DFT results

r2SCAN+rVV10 run on InBa2SbO (space group P21/m) finished: calculated least direct gap = 0.53 eV, calculated band gap with spin-orbit coupling = 0.37 eV
HSE06 run on Sr2RaSe3 (space group P-3m1) finished: calculated least direct gap = 3.37 eV, calculated band gap with spin-orbit coupling = 2.79 eV, calculated least direct gap with spin-orbit coupling = 3.19 eV
r2SCAN run on Li2NH (space group Pnma) finished: calculated least direct gap = 3.00 eV
HSE06 run on BaB4Se7 (space group Pmn21) finished: calculated least direct gap = 3.06 eV, calculated band gap with spin-orbit coupling = 2.96 eV